Calculations on the etch step (*Ge)2GeBr2 + HBr(g) → (*Ge)GeBr3 + *GeH (HBr breaking the Ge-Ge back bond; once the site has reacted with 1 HBr) on bromine-passivated Ge(100)-2×1 surface with one bromine atom on each dimer atom (1.28 nm² surface cell) with transition-state theory on HSE06-D3(BJ)//r2SCAN+rVV10 with a ωB97M-V cluster correction (remark: r2SCAN+rVV10 missed its lab check on barriers; a higher saddle may lie on the way; includes the strain of a crowded layer) yield a log10 of the rate of crossing the barrier in s⁻¹ (from the gas at 1 Torr, per free site, 25 °C) of -26.9, a log10 of the rate of crossing the barrier in s⁻¹ (from the gas at 1 Torr, per free site, 250 °C) of -14.3, a log10 of the rate of crossing the barrier in s⁻¹ (from the gas at 1 Torr, per free site, 600 °C) of -7.4, a log10 of the rate constant of crossing the barrier in s⁻¹ (from the adsorbed state, 25 °C) of -21.5, a log10 of the rate constant of crossing the barrier in s⁻¹ (from the adsorbed state, 250 °C) of -7.3 and a log10 of the rate constant of crossing the barrier in s⁻¹ (from the adsorbed state, 600 °C) of 0.2.
With HSE06 on r2SCAN+rVV10 geometries, we obtain for Gd in place of Hf paired with a vacancy of O at the 180° domain wall on (100) in polar orthorhombic (Pca21) Hf0.5Zr0.5O2 (with the tetragonal pattern reversed and the polar layers in register, cations ordered in planes that alternate along c, charge +1, defect at (0, 0, 0) and (0.25, -0.25, 0.25) of the non-polar parent's cell, 3-fold O site, one defect per 51 Å² of wall, wall moving with oxygen crossing the cation plane) (remark: not checked against measurements) a barrier for the same area of wall without the defect of 0.106 eV.
Calculations on an O atom (bonded to 3 In and 1 Zn; to 2 In and 1 Zn without the defect; 3.84 Å from the defect) at an O vacancy (charge 0; the missing O was bonded to 4 In; nearest metals In at 1.7 Å, In at 2.4 Å, In at 2.5 Å, In at 2.8 Å and Zn at 3.7 Å) in amorphous In-Zn oxide (In:Zn = 2:1) with LAK on r2SCAN geometries (remark: such values missed their lab check; a learned potential made the glass; includes a lasting rearrangement of the glass) yield a quadrupole coupling C_Q of ¹⁷O of -2.16 MHz.
Calculations on Os$_\text{In}$ in bixbyite In$_{2}$O$_{3}$ (on In bonded to 6 O at 2.18 Å on average, magnetization 2 μB per cell at charge +3 and 3 μB per cell at charge +2, not the lowest-energy form at charge +3) with DFT-HSE06 (remark: the host itself traps this carrier about as well) yield a transition level above valence band (+3/+2) of 0.32 eV and a transition level below conduction band (+3/+2) of 2.29 eV.
Calculations on aluminum-site bismuth in ordered AlSb0.75As0.25 (space group #215) (chemically ordered alloy) with DFT-HSE06 yield a lowest stable charge of 0.00 e.
With rev-vdW-DF2, we obtain for the elementary step ZrF$_{4}$(ads) + AlH$_{2}$(ads) → AlH$_{2}$F(ads) + ZrF$_{3}$(ads) on Al-terminated D0_23 ZrAl$_{3}$(110) (remark: this method puts whole depositions too far uphill) a reaction energy (each species adsorbed separately) of 0.49 eV.
Calculations on a Zn atom (bonded to 5 O; to 4 O without the defect; 2.27 Å from the defect) at interstitial H (charge +1; as a hydroxyl; nearest metals Zn at 2.3 Å, Ga at 2.4 Å, In at 2.6 Å, Ga at 3.0 Å and In at 3.0 Å) in amorphous indium gallium zinc oxide with an atomic ratio of In:Ga:Zn = 3:2:1 with DFT-r2SCAN (remark: such values missed their lab check; a learned potential made the glass) yield a quadrupole coupling C_Q of ⁶⁷Zn of -11.7 MHz and a field-gradient asymmetry η of 0.31.
Calculations on vacancy-mediated migration of iridium in Ti$_{3}$SiC$_{2}$ (space group P6$_{3}$/mmc) (substitutional on the Si site, paired with V_Si) with PBEsol on r2SCAN geometries (remark: the same calculation in r2SCAN missed its lab check) yield an activation energy of diffusion at a fixed vacancy concentration of 0.66 eV.
Calculations on an O atom (neighbours In at 2.11 Å (which has 6 O), In at 2.12 Å (6 O), In at 2.14 Å (6 O), In at 2.34 Å (6 O)) in a-InGaO (In:Ga = 3:1) (sample 3, generated by quenching, no defect introduced, smeared by 1 eV, energy axis anchored to the peak position measured for ZnO) with r2SCAN with a full core hole (remark: such values missed their lab check; a learned potential made the glass) yield an onset of the O K-edge absorption (where the cross-section reaches 0.25 Mb) of 531.74 eV, a centroid of the O K-edge absorption (over 528 to 548 eV) of 538.37 eV, a peak energy of the O K-edge absorption (1st of 3 peaks) of 533.5 eV, a peak energy of the O K-edge absorption (2nd of 3 peaks) of 537.1 eV and a peak energy of the O K-edge absorption (3rd of 3 peaks) of 539.9 eV.
Calculations on In at the coincidence interface of Rh(111) with Ti-terminated TiN(111) (one solute atom per 1.00 nm², matched at 16:13 surface cells, rotated by 13.9°, TiN strained by -0.4% and -0.4%) with DFT-r2SCAN (remark: not checked against measurements; an idealized interface, with no sites tried inside the TiN; the conductor would break within itself first) yield a free-surface segregation energy from a substitutional site in bulk Rh (negative if bound) (solute on the TiN fracture surface) of -0.09 eV.
With ωB97M-V//ωB97X-D3(BJ), we obtain for an intermediate of the gas-phase ligand exchange Ni(Me-amd)2 + AlH3 → NiH(Me-amd) + AlH2(Me-amd) (singlet, with both the old and the new bonds; Me-amd: N,N'-dimethylacetamidinate) (remark: not checked against measurements; spin-contaminated) an enthalpy at 298 K relative to the separated reactants of -217.4 kJ/mol.
With optB88-vdW//rev-vdW-DF2, we obtain for the step Al(N,N'-dimethylacetamidinate)I2* → AlI$_{2}$* + N,N'-dimethylacetamidinate* on Al-terminated Ni$_{2}$Al$_{3}$(10-11) (Me-amd: N,N'-dimethylacetamidinate) (remark: the same calculation in rev-vdW-DF2 missed its lab check; only an estimate, as no saddle converged) an energy of the transition state relative to the gas-phase reactant of -1.67 eV.
With HSE06 on r2SCAN geometries, we obtain for an In atom (bonded to 5 O; 3.12 Å from the defect) at interstitial H (charge +1; as a hydroxyl; nearest metals Zn at 2.4 Å, Ga at 2.5 Å, In at 2.6 Å, In at 2.8 Å and In at 2.9 Å) in amorphous indium gallium zinc oxide with an atomic ratio of In:Ga:Zn = 4:1:1 (remark: such values missed their lab check, which had only other elements; a learned potential made the glass) a quadrupole coupling C_Q of ¹¹⁵In of 110 MHz.
Calculations on an O atom (bonded to 3 Ga; 3.60 Å from the defect) at interstitial H (charge +1; as a hydroxyl; nearest metals Zn at 2.3 Å, Ga at 2.6 Å, Ga at 2.6 Å, Zn at 2.6 Å and Zn at 2.7 Å) in a-GaZnO (Ga:Zn = 1:1) with LAK on r2SCAN geometries (remark: such values missed their lab check; a learned potential made the glass) yield a quadrupole coupling C_Q of ¹⁷O of 5.83 MHz.
Calculations on Cd$_\text{Ga}$ in β-Ga$_{2}$O$_{3}$ (space group C2/m) (Ga site with 6 O ligands, mean bond length 2.00 Å, net spin moment 2 μB when the charge is +1 and 1 μB when it is 0) with DD-r2SCAN yield a mass-weighted displacement ΔQ between the charge states (+1/0) of 2.79 amu^½ Å and a largest displacement of an atom between the charge states (+1/0) of 0.21 Å.
Calculations on the Si$_{3}$H$_{8}$* → SiH$_{3}$SiH$_{2}$* + SiH$_{3}$* step on a mixed Co/Si-terminated CoSi(100) slab carrying 1.3 co-adsorbed iPr-amd per nm² (1.56 nm² cell, iPr-amd: N,N'-diisopropylacetamidinate) with rev-vdW-DF2 (remark: this method missed its lab check on clean surfaces' barriers) yield a reverse activation barrier from the separately adsorbed products of 1.26 eV and an energy of the transition state relative to the gas-phase reactant of -2.80 eV.